Simulation summary

We ran RPBE on r2SCAN+rVV10 geometries on a shorted thin-film capacitor of wurtzite-structured Al0.67Sc0.33N(0001) with Ti-terminated TiN(111) as top and bottom electrodes (d = 8 cation planes, chain-ordered alloy, rock-salt TiN strained to the film, ideal abrupt interfaces, one domain, W for the metal of the first electrode plane at the top interface, polarized away from the top interface) (remark: not checked against measurements; the electrode is strained by up to 5.6%; an electrode reconstructed) and found that its shift of the top interface's electron barrier from the unmodified interface's is -0.02 eV.
When a wurtzite Al0.67Sc0.33N(0001) thin-film capacitor with its top and bottom Pt(111) electrodes shorted together (thickness 8 cation planes, zigzag-ordered alloy, fcc Pt electrode strained to the film, abrupt single-domain model, top-interface electrode layer adjacent to the film made entirely of Mo, polarization oriented toward the top interface) is calculated with RPBE on r2SCAN+rVV10 geometries (remark: not checked against measurements; an electrode reconstructed), the shift of the top interface's electron barrier from the unmodified interface's is -0.66 eV.